First-principles data

| Formula | Symmetry | Case | Theory | Workfunction [eV] |
|---|---|---|---|---|
| tantalum molybdenum nitride TaMoN2 | P-6m2 | (11-20) surface, 7.2 Å film | BEEF-vdW | 4.14 |